Computed values

| crystal | system | theory | remark | energy of molecular adsorption, with negative values meaning bound [eV] |
|---|---|---|---|---|
| amorphous SiO2 with 4.1 OH per nm² | MoOF4 adsorbed, 1.45 nm² cell | ωB97M-V//r²SCAN+rVV10 | not checked against measurements; one patch of a glass that a learned potential made; the slab has a lower form | -1.02 |
| clean (0001) facet of Ru | dicarbonyl(cyclopentadienyl)(ethyl)ruthenium adsorbed on a full inhibitor layer of bis(dimethylamino)dimethylsilane (bound by SiMe2(NMe2)2 → SiC6H17N2* + ½ H2; 1.9 per nm²), less one molecule per cell,, 1.57 nm² periodic slab model | optB88-vdW//r²SCAN+rVV10 | not checked against measurements | -2.08 |
| clean (110) facet of Mo | hexanethiol adsorbed, 1.12 nm² periodic slab model | rev-vdW-DF2//r²SCAN+rVV10 | this method missed its lab check on desorption | -2.03 |
| bare W(110) | diethyl disulfide adsorbed, 1.13 nm² cell | RPBE//r²SCAN+rVV10 | not checked against measurements; a lower, reacted state exists | -0.71 |
| clean (111) facet of Cu | bis(ethylcyclopentadienyl)ruthenium adsorbed on a full inhibitor layer of trichloro(propyl)silane (bound by Si(nPr)Cl3 → SiC3H7Cl2* + Cl*; 2.0 per nm²), less one molecule per cell,, 1.48 nm² periodic slab model | r²SCAN+rVV10 | not checked against measurements | -1.28 |
| Si0.5Ge0.5(100)-(2×1), with one H on each dimer atom | HfCl4 adsorbed, 1.22 nm² cell | rev-vdW-DF2//r²SCAN+rVV10 | not checked against measurements; one random arrangement of the alloy | -0.44 |
| amorphous Si3N4 with 4.3 NH2 and 4.3 NH per nm² | GeCl4 adsorbed, 1.16 nm² cell | optB88-vdW//r²SCAN+rVV10 | not checked against measurements; includes a surface proton's move; one patch of a glass that a learned potential made; the slab has a lower form | -1.20 |
| bare TiN(100) | tricarbonyl(1,3-cyclohexadiene)ruthenium adsorbed on a full inhibitor layer of acetylacetone (enol) (bound by Hacac → C5H7O2* + ½ H2; 3.4 per nm²), 1.78 nm² cell | optB88-vdW//r²SCAN+rVV10 | not checked against measurements; its electronic state is in doubt | -0.68 |